Simulation summary

According to r²SCAN, Mg(Ca)^0 in CaMg2AsSb (P3m1, no. 156) (45-atom cell) has a mean outward relaxation of the nearest neighbours around the defect of -0.055 Å and a largest displacement of a host atom of 0.073 Å.
At the HSE level, a BaMn2Ge2(101) slab (I4/mmm, no. 139) (3.8 Å film) shows a density of states N(E) averaged over approximately EF ± 0.2 eV of 0.170 states/eV per atom, a DOS spin polarization near EF of 100 % and a largest on-site spin moment of 4.036 μB.
At the AM05+U level, Cr(Ag) in 2H delafossite AgAlO2 (1 in 8) shows a total magnetization of the cell of 4.999 μB and a largest on-site spin moment of 4.152 μB.
According to PET-OMAD-S (machine-learned potential), P substituting for C (site 3 of 3) in Sn3Si4C3 (P1) (1 in 9) has a substitution energy of -0.86 eV.
At the GGA-PBEsol level, an ordered Hg0.6Zn0.4Te(100) slab (I-4m2, no. 119) (4.5 Å film) shows an E_vac − E_VBM of 5.03 eV.
According to DFT-LDA, the (101) surface of Ag2Cu (P4/nmm) (8.2 Å film) has a density of states N(E) averaged over approximately EF ± 0.2 eV of 0.313 states/eV per atom.
At the MS0 level, In substituting for Mg in SrCa2MgAu4 (R-3m) (1 in 4) shows a density of states N(E) averaged over approximately EF ± 0.4 eV of 0.482 states/eV per atom.
At the GGA-PBEsol level, F substituting for S in tolovkite (IrSbS) (P213) (1 in 8) (remark: doubtful: the moment doesn't fit the electron count, so bands are partly filled on this k-mesh) shows a calculated max. energy gap near EF of 0.244 eV and a calculated energy gap between occupied and unoccupied states of 0.000 eV.
According to GGA-PBEsol, SrBiO2Cl (P2_1/m, no. 11) (remark: without LO-TO splitting) has a top zone-centre optical mode of 577 cm^-1.
According to BEEF-vdW, Cu(i)^0 in ordered GaAs0.25Sb0.75 (P-4m2, no. 115) (32-atom cell, from the pure elements) (remark: doubtful: it includes the strain energy of another functional's geometry) has a formation energy of 1.66 eV.
At the HSE level, a TiNb2Ru3(10-10) slab (P-3m1, no. 164) (3.8 Å film) shows a workfunction of 3.93 eV.
According to PBEsol+D3(BJ), a sheet of BiTe2 (C2/m) (2 layers) has a harmonic average of the effective mass of holes over crystal directions of 0.173 m0.
At the TM level, Sc(Ti) in TiTaAl4 (Cmcm, no. 63) (1 in 6) (remark: doubtful: it includes the strain energy of another functional's geometry) shows a substitution energy of -0.01 eV.
According to r²SCAN, ordered Cs0.5Rb0.5H (P4/mmm, no. 123) has an a-axis lattice constant of 3.704 Å and a unit-cell edge length c of 7.406 Å.
According to r²SCAN, NbTi2Si3C6 (P3m1) has a density of states N(E) averaged over approximately EF ± 0.4 eV of 0.249 states/eV per atom.
According to r²SCAN, Ir(Pt) (site 2 of 3) in Fe2Pt5Ni3 (P4/mmm, no. 123) (4% Ir) has an a-axis lattice constant of 2.712 Å, a unit-cell edge length c of 18.25 Å, an average nearest-neighbor distance at the 12-coordinate dopant site of 2.623 Å and a relative change in volume per atom of -0.154 %.
According to MS-PBEl, NaAgZnSnS4 (I-4, no. 82) has a cell volume per atom of 24.4 Å3/atom.
According to GGA-PBEsol, LaZn2As2 (P-3m1) has an enthalpy of formation of -0.67 eV/atom.
At the r²SCAN level, RuCo3Cu4Au (Imm2, no. 44) (remark: doubtful: the cell and its end members may not have kept one structure) shows a ΔE_mix vs. I4/mmm RuCu4Au4 and I4/mmm RuCo4Cu4 of 22.19 meV per atom.
According to r²SCAN, LaAu2Ge2 (P4/nmm) has a density of states N(E) averaged over approximately EF ± 0.4 eV of 0.336 states/eV per atom.
At the GGA-PBEsol level, V(Zn)^0 in ZnIn2Se4 (P-42m, no. 111) (28-atom cell) shows a total magnetization of the cell of 2 μB and a largest on-site spin moment of 0.323 μB.
According to HSE, V(Sb)^0 (site 2 of 2) in a sheet of Sb2S3 (30-atom cell, S-rich) (remark: doubtful: it includes the strain energy of another functional's geometry) has a formation energy of 1.57 eV.
According to GGA-PBEsol, a neutral S vacancy (site 2 of 2) in BaSrCu2S2F2 (P4mm) (32-atom cell) has a calculated max. energy gap near EF of 1.635 eV and a calculated energy gap between occupied and unoccupied states of 1.635 eV.
At the r²SCAN level, Zr(Ta) (site 2 of 2) in Ti3Ta2NbRu6 (P4mm, no. 99) (1 in 4) shows a substitution energy of -0.61 eV.
At the HSE level, the (110) surface of InGeI3 (Cmcm) (16.5 Å film) (remark: doubtful: the cells may differ in a second way, such as a distortion that only some of them made, so their differences needn't come from the stated change) shows an electron affinity χ of 3.55 eV.
According to GGA-PBEsol, AuSn4Sb (C2/c, no. 15) has a cell volume per atom of 25.6 Å3/atom.
At the r2SCAN+D3(BJ)-ATM level, P(S) in LuSBr (Pmmn, no. 59) (1 in 8) (remark: doubtful: it includes the strain energy of another functional's geometry) shows a substitution energy of 3.51 eV.
At the HISS level, a sheet of BSe shows a calculated max. energy gap near EF of 4.339 eV and a calculated energy gap between occupied and unoccupied states of 4.339 eV.
At the r2SCAN+SOC level, HfZrBi (Pnma, no. 62) shows a density of states N(E) averaged over approximately EF ± 0.4 eV of 0.705 states/eV per atom.
According to GGA-PBEsol, a Zr3C2N(10-10) slab (P-3m1, no. 164) (5.7 Å film) has a density of states N(E) averaged over approximately EF ± 0.2 eV of 0.690 states/eV per atom.
At the r²SCAN level, V(Ge)^0 in SnPtGe (F-43m, no. 216) (24-atom cell, from the pure elements) (remark: doubtful) shows a formation energy of 0.14 eV.
At the SevenNet-0 (machine-learned potential) level, Co4Ni2Cu (P3m1, no. 156) shows an elastic stiffness coefficient c44 of 41.20 GPa and a polycrystalline Poisson's ratio ν (Hill average) of 0.335.